formula  system  theory  remark  enthalpy at 298 K relative to the separated reactants [kJ/mol]
product complex of the gas-phase abstraction Ru(chd)(CO)3 + O → Ru(cyclo[CH2CHCHCHCHCH])(CO)3 + OH  triplet; chd: 1,3-cyclohexadiene  PBE0-D3(BJ)//ωB97X-D3(BJ) (ωB97X-V for some structures)  not checked against measurements  -230.2
intermediate of the gas-phase ligand exchange Ni(CH2CHCH2)Cp + SiH2I2 → NiCpI + SiH2ICH2CHCH2  singlet spin state, its reacting bonds limited to the old nickel–carbon and the new nickel–iodine  ωB97M-V//ωB97X-D3(BJ)  not checked against measurements  32.4
pre-reaction complex of the gas-phase protolysis Zr(CH3O)3Cl + CH3OH → Zr(CH3O)4 + HCl  singlet spin state  ωB97M-V//ωB97X-D3(BJ)  not checked against measurements  -56.4
the product complex of the gas-phase ligand exchange WH3(O)Cl + AlH3 → WH4(O) + AlH2Cl  singlet  PBE0-D3(BJ)//ωB97X-D3(BJ)  not checked against measurements  -161.7
product complex of the gas-phase protolysis Sc(N(CH3)2)3 + HCOOH → Sc(N(CH3)2)2(HCOO) + HN(CH3)2  singlet spin state  PW6B95-D3(BJ)//ωB97X-D3(BJ)  not checked against measurements  -264.7
intermediate of the gas-phase ligand exchange MnCp2 + AlH3 → MnHCp + AlH2Cp  sextet, with both the old and the new bonds  ωB97M-V//ωB97X-D3(BJ)  not checked against measurements; a ground state's spin is unsure  -92.7
precursor complex in the gas-phase ligand metathesis of Mo(CH2CHCH2)4 with Al(CH3)3 giving Mo(CH2CHCH2)3(CH3) and Al(CH2CHCH2)(CH3)2  singlet spin state  PW6B95-D3(BJ)//ωB97X-D3(BJ)  not checked against measurements  -35.2
pre-reactive complex in the gas-phase reaction of InCl3 with CH3C(O)OH forming In(CH3C(O)O)Cl2 and HCl  singlet spin state  PBE0-D3(BJ)//ωB97X-D3(BJ)  not checked against measurements  -107.1
the reactant complex of the gas-phase reaction Ru(cyclo[CHCHCHCHN])(EtCp) + Si(OH)3(Si(OH)3) → Ru(Si(OH)3)(EtCp) + Si(OH)3(cyclo[NCHCHCHCH])  singlet; second reactant: a molecular model of an oxygen vacancy, which is an Si-Si bond; surface modeled: silica  PBE0-D3(BJ)//ωB97X-D3(BJ)  not checked against measurements  -59.5
reactant complex of the gas-phase ligand exchange Hf(N(CH3)2)3Cp + AlH3 → HfH(N(CH3)2)3 + AlH2Cp  singlet spin state  PBE0-D3(BJ)//ωB97X-D3(BJ)  not checked against measurements  -164.2
product complex of the gas-phase abstraction Al(N(CH3)2)3 + NH2 → Al(CH3NCH2)(N(CH3)2)2 + NH3  spin multiplicity 2  r²SCAN-D4//ωB97X-D3(BJ)  not checked against measurements  -172.0
reactant complex of the gas-phase protolysis Ni(acac)2 + HCOOH → Ni(HCOO)(acac) + Hacac  triplet; Hacac: acetylacetone (enol), acac: acetylacetonate  PBE0-D3(BJ)//ωB97X-D3(BJ) (ωB97X-V for some structures)  not checked against measurements; a ground state's spin is unsure  -76.4
reactant complex of the protolysis reaction VOCl3 + (CH3)3CNH2 → VO((CH3)3CNH)Cl2 + HCl in the gas phase  singlet spin state  r²SCAN-D4//ωB97X-D3(BJ)  not checked against measurements  -66.5
intermediate local minimum on the gas-phase silylation path from RhCl(PF3)2 + SiHCl3 to Rh(SiCl3)(PF3)2 + HCl  singlet spin state, its reacting bonds limited to the old rhodium–chlorine and the new rhodium–silicon  PBE0-D3(BJ)//ωB97X-D3(BJ)  not checked against measurements  -100.4
reactant complex of the gas-phase protolysis Nb((CH3)3CN)(N(CH3)2)3 + N2H4 → Nb((CH3)3CN)(N(CH3)2)2(NH2NH) + HN(CH3)2  singlet spin state  r²SCAN-D4//ωB97X-D3(BJ)  not checked against measurements  -41.2
CoCl(CO)3···SiCl3CH2CHCH2 product complex formed by gas-phase ligand exchange between Co(CH2CHCH2)(CO)3 and SiCl4  singlet spin state  PW6B95-D3(BJ)//ωB97X-D3(BJ) (ωB97X-V for some structures)  not checked against measurements  4.3